Calculated properties

Q: What does r2SCAN+rVV10 give for the reaction N-H* + Hf(MeCp)2Me(OMe) → N-Hf(MeCp)2Me* + MeOH (Hf(MeCp)2Me(OMe) = methoxo(methyl)bis(methylcyclopentadienyl)hafnium) on NH2/OH/NH-terminated amorphous Si2N2O (1.7, 3.4 and 3.4 groups/nm², respectively) (1.18 nm² cell) (remark: its edge-sharing tetrahedra may be unusually reactive; one patch of a glass that a learned potential made; the slab has a lower form)?
A: The length of the new Hf-N bond in the product is 2.08 Å.